First-principles data

1. Ge<sub>5</sub>C<sub>3</sub> [P-4m2, no. 115]: r2SCAN meta-GGA reflectance at 589 nm 28.93 %, refractive index at 589 nm 2.733, extinction coefficient at 589 nm 1.203, refractive index at 193 nm 1.474, extinction coefficient at 193 nm 2.861
2. PbSrNBr [R3m, no. 160]: rev-vdW-DF2 hole mass (harmonic mean over directions) 1.076 m_e, median energy of the optical transitions 4.623 eV